First-principles data

ordered Cd0.5Zn0.5O (#160)
functional: r²SCAN
lattice parameter a: 3.373 Å
c: 17.08 Å

Ga2InO6Sc (#146), mercury incorporated on the indium sublattice (HgIn), 1 in 4
functional: GGA-PBEsol
lattice parameter a: 5.230 Å
c: 13.90 Å
⟨dNN⟩ (dopant site, 6-fold coordination): 2.296 Å
relative change in volume per atom: 0.766 %

TaTe4Ti (#164), hafnium incorporated on the titanium sublattice (HfTi), 1 in 4
functional: rev-vdW-DF2
lattice parameter a: 3.731 Å
c: 13.44 Å
⟨dNN⟩ (dopant site, 6-fold coordination): 2.835 Å
relative change in volume per atom: 1.624 %

CN4Nb4W (#156), sulfur incorporated on the carbon sublattice (SC), 1 in 4
functional: r²SCAN
lattice parameter a: 2.965 Å
c: 14.50 Å
⟨dNN⟩ (dopant site, 6-fold coordination): 2.341 Å
relative change in volume per atom: 1.839 %